With hybrid DFT (HSE06), we obtain for a strontium-on-gallium substitution in GaN (charge +1, spin 1, about Cs symmetry, nucleus: Ga with 4 N at 1.91 to 1.96 Å, 1.96 Å from the atom with the most spin, mean of 2 alike) a quadrupole coupling eQVzz/h of ⁶⁹Ga of 22.1 MHz, a field-gradient asymmetry η of 0.62, a net spin on the atom (in its Voronoi cell) of -0.008 electrons, a net s spin on the atom (in its PAW sphere) of -0.005 electrons, a net p spin on the atom (in its PAW sphere) of -0.012 electrons and a net d spin on the atom (in its PAW sphere) of 0.007 electrons.